Calculated properties

beta-Si3N4, C–Mg defect pair (C_Si–Mg_Si), defect charge -1, electron spin 1/2, point symmetry ~C1
functional: PBEsol on HSE06 geometries
total spin-up minus spin-down population of the C atoms: 0.00 electrons
total spin-up minus spin-down population of the Mg atoms: 0.00 electrons
total spin-up minus spin-down population of the N atoms: 0.96 electrons
total spin-up minus spin-down population of the Si atoms: 0.04 electrons

WO2Cl on Si-terminated tetragonal WSi2(112) with 12.9 preadsorbed O atoms per nm², 1.24 nm² surface supercell
functional: rev-vdW-DF2
remark: the surface itself rearranges; the layer rearranges into a higher form than its reference, and a lower one may exist; may include a further rebuilding of the surface
shortest W–Si bond length between adsorbate and surface: 2.49 Å
minimum W(ads)-W(surf) bond distance: 3.25 Å
shortest O–Si bond length between adsorbate and surface: 1.66 Å
shortest O–W bond length between adsorbate and surface: 2.24 Å
length of the W–Cl bond in the adsorbed state: 2.31 Å
longest W-O bond length in the adsorbate: 2.08 Å

isolated Al(ads) on biaxially strained Ta(110) (ε = −3%, compressive)
functional: DFT (PBEsol)
remark: the same calculation in r2SCAN+rVV10 missed its lab check on metal adatoms
adatom adsorption energy, E_ads = E(slab+atom) − E(slab) − E(atom): -3.903 eV

bare β-Ga2O3(010), reaction Ga(OiPr)* + iPrOH(g) → Ga(OiPr)2* + H* (on O) at a top Ga atom (originally bonded to 3 O), 1.37 nm² cell
functional: r2SCAN+rVV10
remark: not checked against measurements; a state may be metastable; the surface is metastable, as it has a lower form
reaction energy for uptake of the ligand: -2.55 eV

splitting of surface-bound CoCl2 into adsorbed CoCl and one chlorine adatom on the silicon-terminated (111) face of CoSi2 precovered with 6.3 iodine atoms per square nanometer, 1.12 nm² surface supercell
functional: RPBE//rev-vdW-DF2
remark: this method puts whole depositions too far uphill; the layer rearranges into a lower form than its reference; the layer has a lower arrangement that the search missed
surface reaction energy ΔE, each adsorbate in its own cell: -0.47 eV

Zn2SnO4 (P4122), with 3.12% of O replaced by H (1.5 × 10^21 cm^-3), neutral dopants in a periodic supercell, site with 3 Zn and 1 Sn neighbours, lattice fixed at the undoped host's r2SCAN values, site symmetry 1, without spin-orbit coupling
functional: LAK on r2SCAN geometries
remark: the same calculation in HSE06 missed its lab check
c-axis optical effective mass of the undoped host at the same electron density in the rigid-band approximation: 0.460 mₑ
rigid-band optical mass m*_opt perpendicular to c of the undoped crystal at matched electron density: 0.470 mₑ

Ni-segregated Ru(0001)/TaN(0001) coincidence interface, with TaN in the WC prototype and Ta-terminated, solute coverage 1 atom per 1.01 nm², 16:13 coincidence cell, 13.9° rotation, TaN strained 2.2% and 2.2%
functional: RPBE
remark: the same calculation in r2SCAN missed its lab check; an idealized interface, with no sites tried inside the TaN; the conductor would break within itself first
change in ideal work of separation per segregant atom, Rice-Wang thermodynamic model, segregant on the TaN fracture surface (negative if embrittling): -0.31 eV

bare Ir(111), F atom (in F5W; bonded to W; F-W 1.83 Å; one of 2 alike) of the adsorbed product of the step WF6 → WF5* + F*, coverage 0.98 per nm²
functional: RPBE ΔSCF on r2SCAN+rVV10 geometries
remark: its lab check passed, but had no case like this; the product may have lower forms
F 1s BE (vs. E_F, one-point calibration to experiment): 684.45 eV

AlHCl2 adsorbed on the Al/Cu-terminated (001) surface of η2-CuAl, indexed with b < c < a
functional: detailed balance with unit sticking on rev-vdW-DF2
remark: this method missed its lab check on binding energies
log10 of the desorption rate constant in s⁻¹ at 200 °C: -4.5
log10 of the desorption rate constant in s⁻¹ at 300 °C: -0.8
log10 of the desorption rate constant in s⁻¹ at 400 °C: 1.7

isolated slab with 8 metal-atom layers built from bulk antipolar Pbca Hf0.5Zr0.5O2 in the (011) orientation, orientation given in the axes of a 10.0 × 5.2 × 5.1 Å cell, Hf planes alternating with Zr planes, 6 H2O per surface, in-plane cell area 73 Å²
functional: r2SCAN on r2SCAN+rVV10 geometries
remark: not checked against measurements; some molecules are loosely bound and turn easily; sensitive to the arrangement of H
vacuum-level difference ΔE_vac between the two sides (absolute value): 0.12 eV

VSi2 (space group #180), O at an interstitial site (O_i), another low-energy site, O with 2 Si and 2 V neighbors, 1.66 Å from the nearest ideal Si lattice position
functional: r2SCAN meta-GGA
O LVM energy (lowest of 3 modes, fixed host): 58 meV
energy quantum of the second-highest of the three localised oxygen vibrations with the host held fixed: 59 meV
ħω_max of the three O modes (fixed host): 76 meV

zinc-blende GaAs (space group F-43m), Si on Ga's site next to a vacancy of Ga, charge -1, spin 1/2, about C1 symmetry, nucleus: Si with 4 As at 2.35 to 2.41 Å, part of the defect, 4.67 Å from the atom with the most spin
functional: HSE06 hybrid DFT
remark: the isotropic part lacks core polarization
²⁹Si principal hyperfine coupling constant (smallest in magnitude): 2.54 MHz
²⁹Si principal hyperfine coupling constant (intermediate in magnitude): 2.83 MHz
²⁹Si principal hyperfine coupling constant of largest magnitude: 3.15 MHz

amorphous Ga-Zn oxide (Ga:Zn = 1:1), Zn atom (bonded to 4 O; 3.57 Å from the defect) at an O vacancy holding one H (charge +1; as H on metal; the missing O was bonded to 2 Ga and 2 Zn; nearest metals Ga at 1.8 Å, Ga at 2.1 Å, Zn at 2.4 Å, Zn at 2.4 Å and Zn at 3.5 Å)
functional: r2SCAN meta-GGA
remark: such values missed their lab check; a learned potential made the glass; the sign means little, as η is near 1
⁶⁷Zn quadrupole coupling constant (C_Q): 13.2 MHz
quadrupole asymmetry parameter η: 0.99

monoclinic HfO2 (space group P21/c), Sc on Hf's site next to Ta on Hf's site, in its lowest form at each charge
functional: HSE06 hybrid DFT
remark: the supercell may bias an open shell's anisotropy; not checked against measurements
shift of the defect formation energy on -1.5% hydrostatic volume change, q = +1, Fermi level pinned at the valence band maximum: -74 meV
shift of the defect formation energy on +1.5% hydrostatic volume change, q = +1, Fermi level pinned at the valence band maximum: 56 meV
change in defect formation energy at -2% biaxial strain in the (001) plane for charge state +1, with the Fermi level at the VBM: -206 meV
change in defect formation energy at +2% biaxial strain in the (001) plane for charge state +1, with the Fermi level at the VBM: 117 meV
strain-induced shift in formation energy for charge state q = +1 with E_F at the valence band maximum, uniaxial stress along [100], ε = -1%: -34 meV
strain-induced shift in formation energy for charge state q = +1 with E_F at the valence band maximum, uniaxial stress along [100], ε = +1%: 29 meV

cluster of 3 Pd atoms on W(110) precovered with 0.5 ML of O at threefold sites in a (2×1) pattern, best structure from the search, no reaction with the substrate
functional: r2SCAN+rVV10
remark: this method missed its lab check; rests on an intact structure that is metastable against reacting with the surface
energy per atom to break the cluster up completely into isolated adatoms on the surface: 0.13 eV
energy required to detach a single atom from the cluster onto the bare surface as an isolated adatom: 0.26 eV
E_b = (E_slab + n E_atom − E_cluster/slab)/n: 4.36 eV

cristobalite-like GeSe2 (space group #122), Ba incorporated on the Ge sublattice (Ba_Ge)
functional: DD-RSH-CAM
remark: a charge may not be stable
(4+/2+) thermodynamic transition level above the valence band edge: 0.16 eV
(4+/2+) thermodynamic transition level below the conduction band edge: 2.69 eV
(2+/+) thermodynamic transition level above the valence band edge: 0.77 eV
(2+/+) thermodynamic transition level below the conduction band edge: 2.08 eV
(+/0) thermodynamic transition level above the valence band edge: 0.92 eV
(+/0) thermodynamic transition level below the conduction band edge: 1.93 eV

gas-phase oxidative addition Mo(EtCp)2 + NH3 → MoH(EtCp)2(NH2)
functional: r2SCAN-D4//ωB97X-D3(BJ)
remark: the same calculation in ωB97M-V missed its lab check on transition metals' reaction enthalpies
enthalpy change from reactants to products at 298 K: -62.6 kJ/mol

Si(100)-(2×1) with one OH and one H coadsorbed on each dimer in a non-alternating arrangement along the row, N atom (in a molecule with no bond to the surface; bonded to 3 C; one of 2 alike) of intact adsorbed 1,3-dimethylimidazol-2-ylidene, surface coverage 0.85 nm⁻²
functional: PBEsol ΔSCF on r2SCAN+rVV10 geometries
remark: not checked against measurements; the surface is metastable, as it has a lower form; at best metastable, as a reacted form is lower; less sure, as electrons probably drifted into a level that the hole pulls down
N 1s CLS relative to N with 3 C neighbors in the gaseous NHC IMe: 0.20 eV

vitreous HfSiO4, reaction Si-O + CH3OH → Si-OCH3 + H-O of one molecule with one Si-O bond, at the bond with the most stable TS found
functional: PBE0-D3(BJ) on r2SCAN+rVV10 geometries
remark: barely checked against measurements; a learned potential made the glass; probably about 0.2 eV too low, to judge by coupled cluster on molecules; the search is unsure in glasses with a metal; the molecule may have easier ways to react; the attacked bond doesn't fully break; includes the molecule's move from another atom, where it may react more easily
activation energy E_a from the lowest-energy pre-reaction state at the bond: 1.41 eV

wurtzite AlN (space group #186), C–C defect pair (C_N–C_N), charge -1, spin 1/2, about Cs symmetry, nucleus: C with 4 Al at 1.91 to 1.96 Å, part of the defect, 2.99 Å from the atom with the most spin
functional: PBEsol on HSE06 geometries
¹³C Fermi contact term a: 37.4 MHz
¹³C anisotropic hyperfine parameter b (A∥ = a + 2b): 30.9 MHz
spin density integrated over the atom's Voronoi cell: 0.335 electrons

amorphous ternary oxide containing indium and zinc in a mole ratio of 2 to 1, O atom (bonded to 4 In; 2.84 Å from the defect) at an O vacancy (charge +2; the missing O was bonded to 3 In; nearest metals In at 1.9 Å, In at 2.2 Å, In at 2.5 Å, In at 3.0 Å and In at 3.2 Å)
functional: r2SCAN meta-GGA
remark: not checked against measurements; a learned potential made the glass; without the cell's charged background, about 0.2 eV higher per unit of positive charge; with the core hole its sign may differ
initial-state contribution to the O 1s binding energy shift from the average over O atoms in the defect-free film: 0.27 eV
O 1s binding energy shift in the initial-state approximation, relative to the same atom without the defect: 0.13 eV

clean α-Al2O3(1-102) surface, ordered monolayer of the carboxylic acid C11H5F17O2 (R-COOH → RCOO* + H*, R = 1H,1H,2H,2H-perfluorodecyl, H* on a surface anion), molecules packed at 2.05 per nm², 1 to a cell
functional: r2SCAN+rVV10 on rev-vdW-DF2 geometries
remark: this kind of calculation missed its lab check; such changes were mostly too negative
work function change upon coating (vacuum level shift, no band bending): -1.09 eV

Ni segregant at the N-terminated Mo(110)/TiN(111) coincidence interface, solute coverage 1 atom per 0.98 nm², 14:13 coincidence cell, 0.8° rotation, TiN strained 0.2% and -2.7%
functional: RPBE
remark: the same calculation in r2SCAN missed its lab check; an idealized interface, with no sites tried inside the TiN; the fracture surfaces are metastable
change in ideal work of separation per segregant atom, Rice-Wang thermodynamic model, segregant on the TiN fracture surface (negative if embrittling): -0.28 eV

hexagonal La2O3 (space group P-3m1), Fe on La's site, charge +1, spin 3, about Cs symmetry, nucleus: La with 7 O at 2.31 to 2.68 Å, 5.97 Å from the atom with the most spin
functional: HSE06 hybrid DFT
remark: hardly checked against measurements for such a metal; the isotropic part lacks core polarization
eigenvalue of the ¹³⁹La hyperfine interaction tensor with the smallest absolute value: -4.82 MHz
lanthanum-139 principal hyperfine constant A_2 (second largest in magnitude): -4.83 MHz
largest-magnitude principal value of the HFC tensor A(¹³⁹La): 8.43 MHz